1. CsTl4Al5Ge5O20 (P-4): DFT-HSE06 energy of formation -2.10 eV per atom
2. Ba4Bi3TeO12 (R-3): r²SCAN+rVV10 energy of formation -2.13 eV per atom
3. chernovite-(Y) (YAsO<sub>4</sub>): DFT-r2SCAN energy of formation -2.62 eV per atom
4. orthorhombic SrScO(BO<sub>3</sub>) (Pnma, no. 62): DFT-r2SCAN energy of formation -3.31 eV per atom
5. tetragonal KCoAs (P4/nmm, no. 129): DFT-r2SCAN energy of formation -0.33 eV per atom
6. 4H-GaN: DFT-HSE06 energy of formation -0.56 eV per atom
7. Cd2Si2AsP3 (C2): DFT-r2SCAN energy of formation -0.27 eV per atom
8. hexagonal ordered Hf<sub>2</sub>In<sub>0.5</sub>Ga<sub>0.5</sub>C (P-6m2, no. 187): DFT-PBEsol energy of formation -0.79 eV per atom
9. BaTeF6 (P212121): DFT-r2SCAN energy of formation -3.00 eV per atom
10. tetragonal Re<sub>5</sub>Si<sub>3</sub> (I4/mcm, no. 140): DFT-r2SCAN energy of formation -0.11 eV per atom [expt.: formation enthalpy -157.3 kJ/mol (tetragonal, 298 K, uncertainty 62.8 kJ/mol)]
11. trigonal Be<sub>3</sub>GaAsTe<sub>3</sub> (P3m1, no. 156): r²SCAN+rVV10 energy of formation -0.44 eV per atom
12. monoclinic Ag<sub>2</sub>SiO<sub>3</sub> (P2<sub>1</sub>/c, no. 14): DFT-r2SCAN energy of formation -1.55 eV per atom
13. Li6NiSc2O7 (P-1): r²SCAN+rVV10 energy of formation -2.51 eV per atom
14. orthorhombic Ni<sub>3</sub>Sc<sub>12</sub>N<sub>12</sub>H<sub>2</sub> (Immm, no. 71): DFT-r2SCAN energy of formation -1.77 eV per atom
15. orthorhombic Sr<sub>4</sub>Ti<sub>4</sub>O<sub>11</sub> (Amm2, no. 38): DFT-r2SCAN energy of formation -3.32 eV per atom
16. B2Te2O9 (P2/c): DFT-HSE06 energy of formation -1.42 eV per atom